Computed values

harmonic transition-state theory on optB88-vdW//rev-vdW-DF2 predicts that MoOCl3* → MoOCl2* + Cl* on Mo(110) already carrying 3.6 × 10¹⁴ C2H5/cm² (lateral cell area: 1.12 nm²) (remark: the same calculation in rev-vdW-DF2 missed its lab check on clean surfaces' barriers; it may split as it lands; the layer rearranges into a higher form than its reference, and a lower one may exist; may be too fast, as any rise to the separated fragments isn't counted; further bonds break past the saddle) has a log10 of the forward rate coefficient in s⁻¹ at 200 °C of 10.8, a log10 of the forward rate coefficient in s⁻¹ at 300 °C of 11.1 and a log10 of the forward rate coefficient in s⁻¹ at 400 °C of 11.3.
harmonic transition-state theory on RPBE//rev-vdW-DF2 predicts that *N2H4 → *NH2NH + *H on Ir(211) predosed with fluorine to 12.8 atoms nm⁻² (lateral cell area: 1.09 nm²) (remark: the layer rearranges into a higher form than its reference, and a lower one may exist) has a log10 of the forward rate coefficient in s⁻¹ at 200 °C of -3.3, a log10 of the forward rate coefficient in s⁻¹ at 300 °C of -0.4 and a log10 of the forward rate coefficient in s⁻¹ at 400 °C of 1.6.
harmonic transition-state theory on optB88-vdW//rev-vdW-DF2 gives the reaction Co(acac)2* → Co(acac)* + acac* on Co/Si-terminated CoSi(100) precovered with 14.1 Si per nm² (1.56 nm² cell, acac: acetylacetonate) (remark: the same calculation in rev-vdW-DF2 missed its lab check on clean surfaces' barriers; the surface itself rearranges; an adsorbed state may be short-lived; DFT didn't follow the whole path; may be too fast, as any rise to the separated fragments isn't counted) a log10 of the forward rate coefficient in s⁻¹ at 200 °C of 5.8, a log10 of the forward rate coefficient in s⁻¹ at 300 °C of 7.2 and a log10 of the forward rate coefficient in s⁻¹ at 400 °C of 8.1.
harmonic transition-state theory on RPBE//rev-vdW-DF2 gives *CH3CH2I → *CH3CHI + *H on Ru(0001) predosed with fluorine to 11.8 atoms nm⁻² (lateral cell area: 1.02 nm²) (remark: the barrier may be far too high, as the path may not begin at the reactant's lowest pose) a log10 of the forward rate coefficient in s⁻¹ at 200 °C of -14.1, a log10 of the forward rate coefficient in s⁻¹ at 300 °C of -9.5, a log10 of the forward rate coefficient in s⁻¹ at 400 °C of -6.3, a log10(k_rev/s⁻¹) at 300 °C, per site at unit coverages of 10.1 and a base-10 logarithm of the reaction probability per incident gas molecule at 300 °C, if not blocked by the layer of -24.7.